Calculated properties

With transition-state theory on r²SCAN+rVV10, we obtain for MoO2Cl2 adsorbed on a full inhibitor layer of hexamethyldisilazane (bound by SiMe3(NHSiMe3) + H* → SiC3H9* + SiC3H11N; 2.8 per nm²), less one molecule per cell, on a-SiO2 with a surface OH coverage of 4.1 per nm² (1.45 nm² periodic slab model) (remark: not checked against measurements; one patch of a glass that a learned potential made; the slab has a lower form; with estimated vibrations) a log10 of the rate constant of molecular desorption in s⁻¹ (250 °C) of 12.8.